With r²SCAN, we obtain for an O atom (bonded to 1 In and 2 Zn at 1.92 to 2.04 Å) in amorphous In-Ga-Zn oxide (In:Ga:Zn = 1:3:6) (defect-free, quenched sample 4) (remark: such values missed their lab check; a learned potential made the glass) a quadrupole coupling C_Q of ¹⁷O of 3.70 MHz and a field-gradient asymmetry η of 0.26. Calculations on one triplet O2 molecule in amorphous SiO2 with transition-state theory on rev-vdW-DF2 on r2SCAN+rVV10 geometries (remark: not checked against measurements; a learned potential made the glass; the search can miss sites where the gas takes an electron or reacts; uncertain by an order of magnitude or more) yield a log10 of the permeability in mol/(m s Pa) (dilute gas, 25 °C, median over 5 cells) of -26.4, a log10 of the permeability in mol/(m s Pa) (dilute gas, 200 °C, median over 5 cells) of -22.3, a log10 of the permeability in mol/(m s Pa) (dilute gas, 400 °C, median over 5 cells) of -20.2 and a log10 of the permeability in mol/(m s Pa) (dilute gas, 900 °C, median over 5 cells) of -17.9.